Calculations on WRe [P4/nmm, tetragonal] with PBEsol yield a mass density of 20.22 g/cc, a ΔE vs. competing phases of 128 meV atom⁻¹ and an electronic density of states at the Fermi level N(E_F) of 0.78 per eV per atom.
With HSE06+D3, we obtain for IrAsS3 [Pnma, orthorhombic] a magnetization M of 0.00 μB per atom.
Calculations on the (211) surface of WTc3 [P42/mmc] with r2SCAN yield a specific surface energy of 2.97 J m⁻².
Calculations on the (110) surface of PdScTe [F-43m] with r2SCAN yield a specific surface energy of 0.48 J m⁻².
With PBEsol with the coupling to phonons, we obtain for InGeTe2 [R-3m] an electronic heat capacity coefficient γ_el of 7.82 mJ/(mol K²).
Calculations on Co2NiInSn2 [Cmmm, orthorhombic] with r2SCAN yield a ΔH_f of -0.06 eV per atom.
With the bands' velocities (r2SCAN, with PBEsol's spin-orbit correction), we obtain for Cu3GaTe4 [I-42m, tetragonal] (spin-orbit: if heavy) an intraband plasma energy at the r2SCAN level of 3.47 eV.
With HSE06, we obtain for Sr5Ta4O15 [P-3m1] a high-frequency dielectric constant of 4.00, a min. optical phonon freq. (Γ point) of -122 1/cm and a max. Gamma-point phonon frequency (incl. LO/TO splitting) of 913 1/cm.
Calculations on LaCrTeO6 [P-31c, trigonal] with r2SCAN+U yield a K_0 of 147 GPa.
Calculations on HfZr5Ni3 [Fmmm, orthorhombic] with r2SCAN yield a magnetization M of 0.00 μB per atom.
With r2SCAN+U, we obtain for Ni9O10 [P-1, triclinic] a Λ_50 (r2SCAN+U phonon BTE, 300 K) of 59.2 nm and a relative weight of four-phonon processes in the scattering of heat-conducting phonons at 300 K (r2SCAN+U Boltzmann transport) of 3.0 %.
With PBEsol, we obtain for BaBeGe [P6_3/mmc, hexagonal] a magnetization M of 0.00 μB per atom.
Calculations on Pt5Si3 [Amm2, orthorhombic] with PBEsol yield a magnetization M of 0.00 μB per atom.
With r2SCAN+U, we obtain for V2O3 [C2/c] a theoretical Kane energy parameter of the lowest vertical band-to-band transition of 0.14 eV, a theoretical blueshift of the optical absorption onset from the electronic band gap of 0.10 eV, a refractive-index anisotropy at 589 nm of 0.505 and an optical constant n at 589 nm of 2.45.
Calculations on Y2BiSe4 [Imma, orthorhombic] with r2SCAN yield a magnetization M of 0.00 μB per atom.
With PBEsol+DMFT at 600 K, paramagnetic, we obtain for Mg8Ni3Mn2O13 [P1, triclinic] (double counting: following, kelvin: 600) a PM-state E_gap (DMFT) of 5.0 eV, a maximum persistent local magnetic moment along one axis in the paramagnetic state (DMFT) of 4.83 μ_B and a maximum root-mean-square z component of the instantaneous local moment in DMFT of 4.84 μ_B.
Calculations on GaTiSbO6 [P4_2nm, tetragonal] with r2SCAN+U, Reuss's bound at 300 K yield a bulk modulus at 300 K (Reuss average, r2SCAN+U) of 209.0 GPa.
With r2SCAN, we obtain for BaPt2Au [P6_3/mmc, hexagonal] a volume per atom of 25.4 Å³ per atom.
With r2SCAN+rVV10, we obtain for CsCdP [Cmce, orthorhombic] a volume per atom of 33.8 Å³ per atom.
Calculations on CoPt [I4_1/amd, tetragonal] (double counting: fixed, bands: r2scan, kelvin: 600) with r2SCAN+DMFT at 600 K with a fixed double counting, paramagnetic, with an assumed rate for phonons yield a ρ(T = 600 K) calculated within DMFT of 34 μΩ-cm.
Calculations on the (0001) face of NiPtO3 [R3c, rhombohedral] with r2SCAN (remark: may be polar) yield a specific surface energy of 1.58 J m⁻².
With r2SCAN+rVV10, we obtain for the (301) face of TlGa5Te8 [I-4m2, tetragonal] (remark: perhaps lowered by a distortion) a specific surface energy of 0.38 J m⁻².
With r2SCAN, we obtain for Hf4TaN4 [I4/m, tetragonal] a mass density of 14.04 g/cc, a ΔE vs. competing phases of 74 meV atom⁻¹, a cohesive energy per atom of 7.47 eV per atom and an electronic density of states at the Fermi level N(E_F) of 0.27 per eV per atom.
Calculations on SeS2 [P-3m1, trigonal] with HSE06+D3, of the electrons alone, at long wavelengths yield an optical refractive index of 4.446 and an optical birefringence of 2.077.
With linear response in r2SCAN, we obtain for ScNb2CN2 [P-3m1, trigonal] (spin-orbit: if heavy) a λ_ep of 0.85.
With HSE06, we obtain for BiScO3 [R3c, rhombohedral] a theoretical lowest direct bandgap of 4.30 eV.
Calculations on zincblende BSb with G0W0@r2SCAN yield a theoretical G₀W₀ quasiparticle gap to which the spectrum is aligned of 1.29 eV and a one-shot GW band gap of 1.29 eV.
Calculations on LuCuO2 [R-3m] with r2SCAN+U yield a theoretical lowest direct bandgap of 3.50 eV and a theoretical E_g (with SOC) of 2.97 eV.
With linear response in r2SCAN, we obtain for ScMgB4 [Pmma, orthorhombic] an EPC constant λ calculated with r2SCAN of 0.25.
With derived from AMSET without the carriers' screening of phonons (r2SCAN's bands fitted to HSE06's, with spin-orbit coupling), and from the phonons' Boltzmann equation (r2SCAN), we obtain for SiC [R-3m] (temperature: 300) a ZT_max (p-type, T = 900 K, κ_ph scaled from 300 K) of 0.35.
Calculations on Er3Fe2C3 [Pnma, orthorhombic] with r2SCAN yield a shear modulus μ of 69 GPa and a tensile modulus of 173 GPa.
With r2SCAN, we obtain for ScTi2N3 [P-3m1] a mass density of 5.05 g/cc, a ΔE vs. competing phases of 2 meV atom⁻¹, a cohesive energy per atom of 6.65 eV per atom and an electronic density of states at the Fermi level N(E_F) of 0.32 per eV per atom.